r2SCAN+rVV10 gives BSeCl in P6_3mc (temperature: 300, grain: 20) a lattice thermal conductivity in its best direction at 300 K by the Boltzmann equation in r2SCAN of 26.00 W/(m K), a mean lattice thermal conductivity with one isotope of each element at 300 K by the Boltzmann equation in r2SCAN of 19.31 W/(m K), a share of the heat-carrying phonons' scattering that is by four-phonon collisions at 300 K by the Boltzmann equation in r2SCAN of 7.1 %, a free path beyond which half of the heat is carried at 300 K by the Boltzmann equation in r2SCAN of 39.6 nm, a lattice thermal conductivity along a at 300 K by the Boltzmann equation in r2SCAN of 26.00 W/(m K) and a lattice thermal conductivity along b at 300 K by the Boltzmann equation in r2SCAN of 26.00 W/(m K).
r²SCAN predicts that TiO2 in C2/m (temperature: 300) has a lattice thermal conductivity in its best direction at 300 K by the Boltzmann equation in r2SCAN of 8.58 W/(m K), a mean lattice thermal conductivity with one isotope of each element at 300 K by the Boltzmann equation in r2SCAN of 5.65 W/(m K), a share of the heat-carrying phonons' scattering that is by four-phonon collisions at 300 K by the Boltzmann equation in r2SCAN of 13.7 %, a free path beyond which half of the heat is carried at 300 K by the Boltzmann equation in r2SCAN of 34.4 nm, a lattice thermal conductivity along a at 300 K by the Boltzmann equation in r2SCAN of 3.82 W/(m K) and a lattice thermal conductivity along b at 300 K by the Boltzmann equation in r2SCAN of 8.58 W/(m K). Experimentally, TiO2 (phase not stated) has a thermal conductivity of 8.3 W/(m K) (in the basal plane, 250 K).
r²SCAN gives CsGaP2 in P212121 a lattice thermal conductivity in its best direction at 300 K by the Boltzmann equation in r2SCAN of 1.88 W/(m K).
r2SCAN+rVV10 predicts that V2O5 in C2/m has a lattice thermal conductivity in its best direction at 300 K by the Boltzmann equation in r2SCAN of 11.76 W/(m K).
r2SCAN+rVV10 gives hexagonal antiperovskite Ba3BiN a lattice thermal conductivity in its best direction at 300 K by the Boltzmann equation in r2SCAN of 2.79 W/(m K).
r2SCAN+rVV10 predicts that Zn4Te3Se in P-43m (temperature: 300, grain: 50) has a lattice thermal conductivity in its best direction at 300 K by the Boltzmann equation in r2SCAN of 13.15 W/(m K), a mean lattice thermal conductivity with one isotope of each element at 300 K by the Boltzmann equation in r2SCAN of 13.59 W/(m K), a share of the heat-carrying phonons' scattering that is by four-phonon collisions at 300 K by the Boltzmann equation in r2SCAN of 17.1 %, a free path beyond which half of the heat is carried at 300 K by the Boltzmann equation in r2SCAN of 206.0 nm, a lattice thermal conductivity along a at 300 K by the Boltzmann equation in r2SCAN of 13.15 W/(m K) and a lattice thermal conductivity along b at 300 K by the Boltzmann equation in r2SCAN of 13.15 W/(m K).
r²SCAN predicts that HoS2 in P-1 (temperature: 300) has a lattice thermal conductivity in its best direction at 300 K by the Boltzmann equation in r2SCAN of 4.27 W/(m K), a mean lattice thermal conductivity with one isotope of each element at 300 K by the Boltzmann equation in r2SCAN of 3.54 W/(m K), a share of the heat-carrying phonons' scattering that is by four-phonon collisions at 300 K by the Boltzmann equation in r2SCAN of 10.9 %, a free path beyond which half of the heat is carried at 300 K by the Boltzmann equation in r2SCAN of 35.0 nm, a lattice thermal conductivity along a at 300 K by the Boltzmann equation in r2SCAN of 3.76 W/(m K) and a lattice thermal conductivity along b at 300 K by the Boltzmann equation in r2SCAN of 4.12 W/(m K).
r²SCAN predicts that Ag2PdO3 in C2/m has a lattice thermal conductivity in its best direction at 300 K by the Boltzmann equation in r2SCAN of 6.25 W/(m K).
r²SCAN gives KSnSb in R3m (temperature: 300) a lattice thermal conductivity in its best direction at 300 K by the Boltzmann equation in r2SCAN of 3.07 W/(m K), a mean lattice thermal conductivity with one isotope of each element at 300 K by the Boltzmann equation in r2SCAN of 2.57 W/(m K), a share of the heat-carrying phonons' scattering that is by four-phonon collisions at 300 K by the Boltzmann equation in r2SCAN of 13.9 %, a free path beyond which half of the heat is carried at 300 K by the Boltzmann equation in r2SCAN of 29.2 nm, a lattice thermal conductivity along a at 300 K by the Boltzmann equation in r2SCAN of 3.07 W/(m K) and a lattice thermal conductivity along b at 300 K by the Boltzmann equation in r2SCAN of 3.07 W/(m K).
r²SCAN gives RbK3PbGe3 in P-43n (temperature: 300) a lattice thermal conductivity in its best direction at 300 K by the Boltzmann equation in r2SCAN of 0.26 W/(m K), a mean lattice thermal conductivity with one isotope of each element at 300 K by the Boltzmann equation in r2SCAN of 0.26 W/(m K), a share of the heat-carrying phonons' scattering that is by four-phonon collisions at 300 K by the Boltzmann equation in r2SCAN of 8.9 %, a free path beyond which half of the heat is carried at 300 K by the Boltzmann equation in r2SCAN of 20.7 nm, a lattice thermal conductivity along a at 300 K by the Boltzmann equation in r2SCAN of 0.26 W/(m K) and a lattice thermal conductivity along b at 300 K by the Boltzmann equation in r2SCAN of 0.26 W/(m K).
r²SCAN predicts that BeSiP2 in Pca2_1 (temperature: 300) has a lattice thermal conductivity in its best direction at 300 K by the Boltzmann equation in r2SCAN of 99.84 W/(m K), a mean lattice thermal conductivity with one isotope of each element at 300 K by the Boltzmann equation in r2SCAN of 93.78 W/(m K), a share of the heat-carrying phonons' scattering that is by four-phonon collisions at 300 K by the Boltzmann equation in r2SCAN of 4.3 %, a free path beyond which half of the heat is carried at 300 K by the Boltzmann equation in r2SCAN of 570.4 nm, a lattice thermal conductivity along a at 300 K by the Boltzmann equation in r2SCAN of 99.84 W/(m K) and a lattice thermal conductivity along b at 300 K by the Boltzmann equation in r2SCAN of 93.86 W/(m K).
r²SCAN predicts that Be2SeS in I-42d (temperature: 300) has a lattice thermal conductivity in its best direction at 300 K by the Boltzmann equation in r2SCAN of 61.38 W/(m K), a mean lattice thermal conductivity with one isotope of each element at 300 K by the Boltzmann equation in r2SCAN of 66.74 W/(m K), a share of the heat-carrying phonons' scattering that is by four-phonon collisions at 300 K by the Boltzmann equation in r2SCAN of 3.0 %, a free path beyond which half of the heat is carried at 300 K by the Boltzmann equation in r2SCAN of 313.2 nm, a lattice thermal conductivity along a at 300 K by the Boltzmann equation in r2SCAN of 52.51 W/(m K) and a lattice thermal conductivity along b at 300 K by the Boltzmann equation in r2SCAN of 52.51 W/(m K).